Simulation summary

| Crystal | System | Method | Remark | Result |
|---|---|---|---|---|
| amorphous In-Zn oxide (In:Zn = 1:1) | O atom (bonded to 3 In and 1 Zn at 1.90 to 2.21 Å), defect-free, quenched sample 4 | HSE06 on r2SCAN geometries | such values missed their lab check; a learned potential made the glass | quadrupole coupling C_Q of ¹⁷O -1.61 MHz |
| low-density amorphous structure of InGaZnO4 at 5.53 grams per cubic centimetre | O atom (bonded to 1 In, 1 Ga and 1 Zn; 3.74 Å from the defect) at an O vacancy (charge +2; the missing O was bonded to 2 In, 1 Ga and 1 Zn; nearest metals Zn at 2.2 Å, In at 2.5 Å, In at 2.6 Å, Ga at 3.0 Å and Ga at 3.3 Å) | LAK on r2SCAN geometries | such values missed their lab check; a learned potential made the glass; includes a lasting rearrangement of the glass | quadrupole coupling C_Q of ¹⁷O 5.33 MHz |
| amorphous ternary oxide containing indium and gallium in a mole ratio of 1 to 5 | O atom (bonded to 3 Ga; 3.36 Å from the defect) at interstitial H (charge -1; as H on metal; nearest metals Ga at 1.7 Å, In at 2.0 Å, Ga at 3.1 Å, Ga at 3.2 Å and Ga at 3.2 Å) | r2SCAN | such values missed their lab check; a learned potential made the glass; usually not the lowest form at this charge; includes a lasting rearrangement of the glass | quadrupole coupling C_Q of ¹⁷O 4.57 MHz; field-gradient asymmetry η 0.16 |
| amorphous ternary oxide containing gallium and zinc in a mole ratio of 5 to 1 | O atom (bonded to 3 Ga; 2.85 Å from the defect) at an O vacancy holding two H (charge +2; as one H on metal and a hydroxyl; the missing O was bonded to 3 Ga; nearest metals Ga at 1.8 Å, Ga at 1.9 Å, Ga at 2.2 Å, Ga at 3.4 Å and Ga at 3.7 Å) | LAK on r2SCAN geometries | such values missed their lab check; a learned potential made the glass | quadrupole coupling C_Q of ¹⁷O 4.59 MHz |
| a-In–Ga–Zn–O with cation ratio In:Ga:Zn = 5:1:6 | O atom (bonded to 4 Zn; 3.09 Å from the defect) at an O vacancy holding one H (charge +1; as H on metal; the missing O was bonded to 2 In and 2 Zn; nearest metals Zn at 2.2 Å, In at 2.2 Å, Zn at 2.6 Å, Zn at 2.6 Å and In at 2.7 Å) | LAK on r2SCAN geometries | such values missed their lab check; a learned potential made the glass | quadrupole coupling C_Q of ¹⁷O -2.52 MHz |
| a-In–Ga–Zn–O with cation ratio In:Ga:Zn = 10:1:1 | O atom (bonded to 2 In and 1 Zn; 3.72 Å from the defect) at interstitial H (charge -1; as a hydroxyl; nearest metals Zn at 2.3 Å, Ga at 2.4 Å, In at 2.6 Å, In at 2.6 Å and In at 2.9 Å) | HSE06 on r2SCAN geometries | such values missed their lab check; a learned potential made the glass; it may ionize in a larger cell; metals trap two of the electrons, and in HSE06 such forms are almost never as stable as charge +1; includes a lasting rearrangement of the glass | quadrupole coupling C_Q of ¹⁷O 5.82 MHz |
| a-In–Ga–Zn–O with cation ratio In:Ga:Zn = 1:2:1 | O atom (neighbours Ga at 1.89 Å (which has 4 O), Ga at 1.92 Å (3 O), Ga at 1.98 Å (5 O); 2.08 Å from the defect) at an O vacancy holding one H (charge -1; as H on metal; the missing O was bonded to 3 Ga; nearest metals Ga at 1.4 Å, Zn at 2.0 Å, Ga at 2.3 Å, Zn at 3.0 Å and Ga at 3.2 Å) | r2SCAN | such values missed their lab check; a learned potential made the glass; metals trap two of the electrons, and in HSE06 such forms are almost never as stable as charge +1 | quadrupole coupling C_Q of ¹⁷O 5.38 MHz; field-gradient asymmetry η 0.52 |
| amorphous In-Ga-Zn oxide (In:Ga:Zn = 2:2:1) | O atom (bonded to 3 In and 1 Ga at 1.94 to 2.43 Å), defect-free, quenched sample 1 | r2SCAN | such values missed their lab check; a learned potential made the glass | quadrupole coupling C_Q of ¹⁷O 3.31 MHz; field-gradient asymmetry η 0.47 |
| amorphous ternary oxide containing indium and zinc in a mole ratio of 2 to 1 | O atom (bonded to 1 In and 3 Zn at 1.91 to 2.13 Å), melt-quench model no. 2, without defects | r2SCAN with semicore states | such values missed their lab check; a learned potential made the glass | quadrupole coupling C_Q of ¹⁷O 1.26 MHz |
| a-In–Ga–Zn–O with cation ratio In:Ga:Zn = 3:1:2 | O atom (bonded to 3 In and 1 Zn; 2.52 Å from the defect) at interstitial H (charge -1; as a hydroxyl; nearest metals Ga at 2.4 Å, In at 2.6 Å, Zn at 2.7 Å, In at 2.7 Å and In at 2.9 Å) | r2SCAN | such values missed their lab check; a learned potential made the glass; metals trap two of the electrons, and in HSE06 such forms are almost never as stable as charge +1; includes a lasting rearrangement of the glass | quadrupole coupling C_Q of ¹⁷O 3.16 MHz; field-gradient asymmetry η 0.23 |
| amorphous In-Ga-Zn oxide (In:Ga:Zn = 2:3:1) | O atom (bonded to 2 In, 1 Ga and 1 Zn at 1.86 to 2.39 Å), defect-free, quenched sample 1 | r2SCAN with semicore states | such values missed their lab check; a learned potential made the glass; the sign means little, as η is near 1 | quadrupole coupling C_Q of ¹⁷O -2.80 MHz |
| amorphous In-Ga oxide (In:Ga = 1:2) | O atom (bonded to 2 In and 1 Ga; 3.94 Å from the defect) at interstitial H (charge -1; as H on metal; nearest metals In at 1.8 Å, Ga at 2.1 Å, Ga at 3.1 Å, Ga at 3.4 Å and Ga at 3.7 Å) | LAK on r2SCAN geometries | such values missed their lab check; a learned potential made the glass; usually not the lowest form at this charge | quadrupole coupling C_Q of ¹⁷O 5.21 MHz |
| amorphous In-Ga-Zn oxide (In:Ga:Zn = 1:3:2) | O atom (bonded to 2 Ga and 1 Zn; 3.49 Å from the defect) at interstitial H (charge -1; as H on metal; nearest metals Zn at 1.7 Å, Zn at 1.7 Å, Ga at 2.8 Å, Ga at 3.0 Å and Ga at 3.4 Å) | HSE06 on r2SCAN geometries | such values missed their lab check; a learned potential made the glass; usually not the lowest form at this charge | quadrupole coupling C_Q of ¹⁷O 6.56 MHz |
| a-In–Ga–Zn–O with cation ratio In:Ga:Zn = 5:1:3 | O atom (bonded to 3 In; 3.22 Å from the defect) at interstitial H (charge -1; as a hydroxyl; nearest metals Ga at 2.4 Å, In at 2.4 Å, In at 2.7 Å, Ga at 2.9 Å and In at 2.9 Å) | HSE06 on r2SCAN geometries | such values missed their lab check; a learned potential made the glass; the structure isn't a minimum in HSE06; metals trap two of the electrons, and in HSE06 such forms are almost never as stable as charge +1; includes a lasting rearrangement of the glass | quadrupole coupling C_Q of ¹⁷O 6.08 MHz |
| a-In–Ga–Zn–O with cation ratio In:Ga:Zn = 1:1:4 | O atom (bonded to 2 In and 2 Zn; 3.24 Å from the defect) at an O vacancy holding one H (charge -1; as H on metal; the missing O was bonded to 4 Zn; nearest metals Zn at 1.9 Å, Zn at 2.1 Å, Zn at 2.1 Å, Zn at 2.8 Å and Zn at 3.0 Å) | HSE06 on r2SCAN geometries | such values missed their lab check; a learned potential made the glass; it may ionize in a larger cell; metals trap two of the electrons, and in HSE06 such forms are almost never as stable as charge +1 | quadrupole coupling C_Q of ¹⁷O -3.17 MHz |
| In2O3 in the amorphous phase | O atom (bonded to 4 In at 2.17 to 2.22 Å), melt-quench model no. 4, without defects | HSE06 on r2SCAN geometries | such values missed their lab check; a learned potential made the glass | quadrupole coupling C_Q of ¹⁷O -2.20 MHz |
| amorphous ternary oxide containing gallium and zinc in a mole ratio of 1 to 5 | O atom (bonded to 2 Ga and 1 Zn; 3.21 Å from the defect) at an O vacancy holding one H (charge -1; as H on metal; the missing O was bonded to 2 Ga and 1 Zn; nearest metals Ga at 1.7 Å, Zn at 1.8 Å, Ga at 2.5 Å, Zn at 3.1 Å and Zn at 3.3 Å) | r2SCAN | such values missed their lab check; a learned potential made the glass; metals trap two of the electrons, and in HSE06 such forms are almost never as stable as charge +1 | quadrupole coupling C_Q of ¹⁷O 5.44 MHz; field-gradient asymmetry η 0.39 |
| amorphous ternary oxide containing indium and gallium in a mole ratio of 1 to 1 | O atom (bonded to 2 In and 1 Ga; 3.31 Å from the defect) at an O vacancy (charge +2; the missing O was bonded to 1 In and 2 Ga; nearest metals Ga at 1.7 Å, Ga at 1.8 Å, In at 2.1 Å, Ga at 3.0 Å and Ga at 3.2 Å) | LAK on r2SCAN geometries | such values missed their lab check; a learned potential made the glass | quadrupole coupling C_Q of ¹⁷O 5.11 MHz |
| amorphous In-Ga-Zn oxide (In:Ga:Zn = 2:1:3) | O atom (bonded to 3 In and 1 Zn; to 4 In without the defect; 3.65 Å from the defect) at interstitial H (charge -1; as a hydroxyl; nearest metals In at 2.5 Å, Zn at 2.7 Å, In at 2.8 Å, In at 2.8 Å and In at 3.1 Å) | HSE06 on r2SCAN geometries | such values missed their lab check; a learned potential made the glass; it may ionize in a larger cell; metals trap two of the electrons, and in HSE06 such forms are almost never as stable as charge +1; includes a lasting rearrangement of the glass | quadrupole coupling C_Q of ¹⁷O 1.72 MHz |
| amorphous ternary oxide containing indium and zinc in a mole ratio of 1 to 5 | O atom (bonded to 1 In and 3 Zn at 1.97 to 2.13 Å), melt-quench model no. 1, without defects | HSE06 on r2SCAN geometries | such values missed their lab check; a learned potential made the glass | quadrupole coupling C_Q of ¹⁷O -2.53 MHz |
| a-In–Ga–Zn–O with cation ratio In:Ga:Zn = 4:1:1 | O atom (neighbours In at 2.14 Å (which has 5 O), In at 2.18 Å (5 O), In at 2.22 Å (4 O), In at 2.23 Å (5 O); 2.48 Å from the defect) at an O vacancy (charge 0; the missing O was bonded to 3 In; nearest metals In at 1.5 Å, In at 1.9 Å, In at 2.9 Å, In at 3.5 Å and In at 3.7 Å) | HSE06 on r2SCAN geometries | such values missed their lab check; a learned potential made the glass; the structure isn't a minimum in HSE06; the sign means little, as η is near 1 | quadrupole coupling C_Q of ¹⁷O 1.13 MHz; field-gradient asymmetry η 0.95 |
| a-In–Ga–Zn–O with cation ratio In:Ga:Zn = 4:2:3 | O atom (bonded to 1 Ga and 3 Zn; 2.98 Å from the defect) at interstitial H (charge -1; as H on metal; nearest metals Zn at 1.7 Å, In at 2.0 Å, Zn at 2.4 Å, Ga at 3.2 Å and In at 3.2 Å) | HSE06 on r2SCAN geometries | such values missed their lab check; a learned potential made the glass; usually not the lowest form at this charge | quadrupole coupling C_Q of ¹⁷O -1.58 MHz |
| amorphous In-Zn oxide (In:Zn = 1:2) | O atom (bonded to 1 In and 3 Zn; 2.85 Å from the defect) at an O vacancy holding two H (charge 0; as two H on metals; the missing O was bonded to 2 In and 2 Zn; nearest metals Zn at 1.9 Å, In at 2.1 Å, In at 2.2 Å, Zn at 3.0 Å and Zn at 3.3 Å) | LAK on r2SCAN geometries | such values missed their lab check; a learned potential made the glass | quadrupole coupling C_Q of ¹⁷O 2.13 MHz |
| a-In–Ga–Zn–O with cation ratio In:Ga:Zn = 2:1:1 | O atom (bonded to 2 In and 2 Ga at 1.92 to 2.29 Å), melt-quench model no. 7, without defects | r2SCAN | such values missed their lab check; a learned potential made the glass | quadrupole coupling C_Q of ¹⁷O 2.08 MHz; field-gradient asymmetry η 0.77 |
| Ga2O3 in the amorphous phase | O atom (bonded to 3 Ga; 3.32 Å from the defect) at an O vacancy holding one H (charge +1; as H on metal; the missing O was bonded to 4 Ga; nearest metals Ga at 1.8 Å, Ga at 2.1 Å, Ga at 2.2 Å, Ga at 2.3 Å and Ga at 3.4 Å) | LAK on r2SCAN geometries | such values missed their lab check; a learned potential made the glass | quadrupole coupling C_Q of ¹⁷O 5.09 MHz |
| amorphous ternary oxide containing indium and gallium in a mole ratio of 3 to 1 | O atom (bonded to 4 In; 2.96 Å from the defect) at an O vacancy (charge 0; the missing O was bonded to 3 In; nearest metals In at 1.7 Å, In at 2.0 Å, In at 2.1 Å, In at 3.7 Å and In at 3.7 Å) | LAK on r2SCAN geometries | such values missed their lab check; a learned potential made the glass; the structure isn't a minimum in HSE06; it may ionize in a larger cell | quadrupole coupling C_Q of ¹⁷O 3.02 MHz |